Q: What does rev-vdW-DF2 give for CH₂C(O)CHCC adsorbed on the Ru(101̄1) surface?
A: The minimum adsorbate–surface C–Ru distance is 1.99 Å, the minimum adsorbate–surface O–Ru distance is 2.05 Å, the maximum C-C bond length within the adsorbate is 1.46 Å, the longest C-H bond length in the adsorbate is 1.10 Å and the r(C–O) within the adsorbate is 1.33 Å.